First-principles data

- C [P4₃2₁2]: PET-OMat-S (machine-learned potential) aggregate shear-wave velocity VS 12.05 km s⁻¹, θD from the mean sound velocity 2191 K [lab value: C (cubic, Fd-3m): transverse speed of sound 12.31 km/s (298 K, quasi-isotropic); C (diamond, Fd-3m): Debye temperature 1860 K]
- Al3PAsSb [Cm]: DFT-PBE aggregate shear-wave velocity VS 3.287 km s⁻¹, θD from the mean sound velocity 373.9 K
- ScInSi₂O₇ [C2/m]: SevenNet-0 (machine-learned potential) aggregate shear-wave velocity VS 3.877 km s⁻¹, θD from the mean sound velocity 562.5 K
- In₃PSb₂ [Imm2]: r2SCAN+D3(BJ) aggregate shear-wave velocity VS 2.175 km s⁻¹, θD from the mean sound velocity 229.3 K
- Ge [Ia-3]: DFT-PBE aggregate shear-wave velocity VS 2.583 km s⁻¹, θD from the mean sound velocity 302.6 K [lab value: Ge (cubic, Fd-3m): transverse speed of sound 3.207 km/s (0 K); Ge (phase not stated): Debye temperature 373 K (from elastic constants, T to 0 K)]
- WNb [Cmmm]: DFT-r2SCAN aggregate shear-wave velocity VS 2.256 km s⁻¹, θD from the mean sound velocity 295.9 K
- Mg4CdO5 [Immm]: DFT-PBEsol aggregate shear-wave velocity VS 4.533 km s⁻¹, θD from the mean sound velocity 690.4 K
- Ga3P2Sb [Imm2]: DFT-PBE aggregate shear-wave velocity VS 3.011 km s⁻¹, θD from the mean sound velocity 346.3 K
- TaW [Cmmm]: DFT-PBEsol aggregate shear-wave velocity VS 2.111 km s⁻¹, θD from the mean sound velocity 277.9 K
- ZrW [Cmmm]: DFT-PBE aggregate shear-wave velocity VS 1.973 km s⁻¹, θD from the mean sound velocity 249.9 K
- GdAu₂ [P6/mmm], pressurized to 3 GPa: DFT-PBEsol aggregate shear-wave velocity VS 1.319 km s⁻¹, θD from the mean sound velocity 162.3 K
- Al3P2As [I-4m2]: rev-vdW-DF2 aggregate shear-wave velocity VS 4.000 km s⁻¹, θD from the mean sound velocity 475.5 K